Calculated properties

1. Sr2Cu6GaAl (R-3m): DFT-r2SCAN width of the hyperbolic region 0.00 eV, average interband ε₂ between 800 and 2500 nm 45